Simulation summary

At the HSE06+D3 level, C6FI2N3O6 in C2, no. 5 (under uniaxial strain of +2% in the [001] direction, other dimensions fixed) shows a calculated VBM–CBM gap of 3.20 eV.
At the PBEsol level, Mn3CoPd2 in P4/mmm, no. 123 shows a calculated VBM–CBM gap of 0.00 eV.